Calculated properties

freestanding HfO2 membrane with (111) faces and 5 cation layers, derived from the cubic Fm-3m polymorph, 2 H2O adsorbed on each surface per 44 Å² cell
functional: LDA on r2SCAN+rVV10 geometries
remark: not checked against measurements; the film left that phase as it relaxed, and what it became depends on the search
excess energy per surface area (mean of both faces, relative to the crystal and free H2O at 0 K): 0.090 J/m²
energy relative to the bulk monoclinic (P21/c) phase and free H2O at 0 K: 190.7 meV per cation

a free-standing (101) film of 8 cation layers cut from polar orthorhombic (Pca21) ZrO2, polar axis c, with 1 H2O taken up on each face per 37 Å² cell
functional: r2SCAN+rVV10
remark: not checked against measurements; includes the effect of the field from its faces' net charge; it may have no barrier to the lower form; only metastable
excess energy per surface area (mean of both faces, relative to the crystal and free H2O at 0 K): 1.274 J/m²
energy relative to the bulk monoclinic (P21/c) phase and free H2O at 0 K: 403.3 meV per cation
energy above the lowest structure found for this film: 72 meV per cation